First-principles data

hcp elemental iron (P6<sub>3</sub>/mmc), +3.6% shear strain between [11-20] and [1-100] by GW (G₀W₀@PBEsol) → density of states within about 0.2 eV of the Fermi level 1.190 states/eV per atom, mean Fermi velocity 3.457 10⁵ m/s
orthorhombic SnTi<sub>3</sub>, at 4 GPa by optB86b-vdW → density of states within about 0.2 eV of the Fermi level 0.936 states/eV per atom
FePd<sub>8</sub> (I4/mmm), on the lattice of FeCo8 by r2SCAN → density of states within about 0.2 eV of the Fermi level 0.672 states/eV per atom, spin polarisation near the Fermi level -19.79 %, largest spin moment on one atom 3.205 μB
cubic perovskite BaFeO<sub>3</sub>, -1.2% uniaxial strain along [111] by LDA → density of states within about 0.2 eV of the Fermi level 0.251 states/eV per atom, spin polarisation near the Fermi level -25.77 %, largest spin moment on one atom 2.739 μB
Co<sub>2</sub>CuHf<sub>2</sub> (P4/mbm), on the lattice of Hf2Co2Au by AM05 → density of states within about 0.2 eV of the Fermi level 0.951 states/eV per atom
GeMnZr (I4/mmm) by r2SCAN → density of states within about 0.2 eV of the Fermi level 0.515 states/eV per atom, spin polarisation near the Fermi level -17.56 %, largest spin moment on one atom 3.787 μB
Al<sub>2</sub>GaIr<sub>2</sub>PdTi<sub>3</sub> (Amm2) by MS-PBEl → density of states within about 0.2 eV of the Fermi level 0.270 states/eV per atom
BiNiSn (R-3m) by r2SCAN-L → density of states within about 0.2 eV of the Fermi level 0.350 states/eV per atom
Al<sub>2</sub>Ga<sub>2</sub>Se<sub>3</sub>Te<sub>3</sub> (P2/m) by r2SCAN+D4 → density of states within about 0.2 eV of the Fermi level 0.242 states/eV per atom
carbon bisulfide (P6<sub>3</sub>/mmc), at 1.5 GPa by rVV10 → density of states within about 0.2 eV of the Fermi level 0.691 states/eV per atom, enthalpy relative to the P42/mnm structure 1397 meV/atom
Ca<sub>2</sub>InIrO<sub>6</sub> (C2/m) by WC → density of states within about 0.2 eV of the Fermi level 0.489 states/eV per atom, spin polarisation near the Fermi level -72.24 %, largest spin moment on one atom 1.070 μB
BaCu<sub>2</sub>Ni (R3m), +2% biaxial strain in the (0001) plane by LDA → density of states within about 0.2 eV of the Fermi level 0.568 states/eV per atom, mean Fermi velocity 4.915 10⁵ m/s
Ni<sub>2</sub>W (Cmcm), +2% biaxial strain in the (001) plane, other dimensions held by PBEsol → density of states within about 0.2 eV of the Fermi level 0.756 states/eV per atom, energy relative to the unstrained cell 18.25 meV/atom, mean in-plane stress, positive in tension 11.81 GPa
Ag<sub>3</sub>Au<sub>4</sub>Pd (I4/mmm) by HSE06 → density of states within about 0.2 eV of the Fermi level 0.272 states/eV per atom
Ga<sub>4</sub>Pd<sub>3</sub>Sr<sub>2</sub>Zn (P-4m2) by MVS → density of states within about 0.2 eV of the Fermi level 0.503 states/eV per atom
RuCoGe2Si2 (R-3m) by r2SCAN+rVV10 → density of states within about 0.2 eV of the Fermi level 0.303 states/eV per atom
CuNi<sub>2</sub>Sn (Pmmn) by WC → density of states within about 0.2 eV of the Fermi level 0.525 states/eV per atom
NbCu2 (Immm) by HSE06 (remark: doubtful) → density of states within about 0.2 eV of the Fermi level 0.261 states/eV per atom, mean Fermi velocity 6.018 10⁵ m/s
MnCo7 (I4/mmm) by OFR2 → density of states within about 0.2 eV of the Fermi level 0.966 states/eV per atom, spin polarisation near the Fermi level -70.64 %, largest spin moment on one atom 3.004 μB
Hf<sub>4</sub>Mn (I4/m) by r2SCAN+rVV10 → density of states within about 0.2 eV of the Fermi level 0.841 states/eV per atom
CuHf<sub>2</sub>IrTi<sub>2</sub> (P4/mmm) by PBEsol → density of states within about 0.2 eV of the Fermi level 0.474 states/eV per atom, shear modulus (Hill average) 72.54 GPa, Young's modulus (Hill average) 188.7 GPa, elastic constant C11 251.6 GPa, elastic constant C12 106.9 GPa, elastic constant C13 123.3 GPa
AgAl<sub>2</sub>Cu<sub>2</sub>Ir (Fmm2) by HSE06 → density of states within about 0.2 eV of the Fermi level 0.230 states/eV per atom
PdY<sub>8</sub> (P-62m), -2.4% biaxial strain in the (0001) plane, other dimensions held by LDA → density of states within about 0.2 eV of the Fermi level 1.237 states/eV per atom
Sc<sub>2</sub>SeSi (R-3m), +3% uniaxial strain along [11-20] by MS-PBEl → density of states within about 0.2 eV of the Fermi level 0.188 states/eV per atom, mean Fermi velocity 5.349 10⁵ m/s